DFT results

## AlAs₂In₃Sb₂ (11-20) surface (P3m1, #156), 4.4 Å slab
DFT (r2SCAN) results
surface energy γ: 0.35 J m⁻²

## HgSSe₂Zn₂ (010) surface (Imm2, #44), 8.1 Å slab
PET-OMat-S (machine-learned potential) results
surface energy γ: 0.24 J m⁻²

## AlCoNiTa (110) surface (F-43m, #216), 8.3 Å slab
HISS results
remark: doubtful: it includes the strain energy of another functional's geometry
surface energy γ: 2.20 J m⁻²

## AsLa₂Pd₂Si (11-20) surface (P-6m2, #187), 10.7 Å slab
optPBE-vdW results
remark: doubtful: it includes the strain energy of another functional's geometry
surface energy γ: 1.29 J m⁻²

## FeMnTa₂ (110) surface (Fm-3m, #225), 4.3 Å slab
mBEEF results
remark: doubtful: it includes the strain energy of another functional's geometry
surface energy γ: 2.66 J m⁻²

## ordered Hf₀.₅Ti₀.₅Ag (110) surface (P4mm, #99), 7.1 Å slab
DFT (r2SCAN) results
surface energy γ: 1.76 J m⁻²

## Ag₇Ga₂Zn₂ (010) surface (Imm2, #44), 17.6 Å slab
vdW-DF2 results
remark: doubtful: it includes the strain energy of another functional's geometry
surface energy γ: 0.28 J m⁻²

## CoGa₃ (100) surface (P4₂/mnm, #136), 6.2 Å slab
DFT-PBEsol results
surface energy γ: 1.74 J m⁻²

## HgTl (110) surface (Pm-3m, #221), 5.3 Å slab
DFT (r2SCAN) results
surface energy γ: 0.32 J m⁻²

## Pd5Se (C2/m), (010) surface, 4.3 Å film
DFT (LDA) results
remark: doubtful: it includes the strain energy of another functional's geometry
surface energy γ: 1.49 J m⁻²

## ZnGaAsS (R3m), (11-20) surface, 13.7 Å film
r²SCAN+D3(BJ) results
surface energy γ: 0.76 J m⁻²

## Al₃GaGe₂W₃ (001) surface (C2, #5), 6.7 Å slab
optPBE-vdW results
remark: doubtful: it includes the strain energy of another functional's geometry
surface energy γ: 2.01 J m⁻²